Li₂ZrP₂ (space group P3̄m1, #164) by PET-OMat-S (machine-learned potential) → average volume per atom 17.1 Å³/atom
Al₅As₃Sb₂ (space group Imm2, #44), (001) in-plane biaxial strain of +3% by DFT-PBEsol → elastic strain energy 12.41 meV/atom, average of the two in-plane principal stresses (tension taken as positive) 2.556 GPa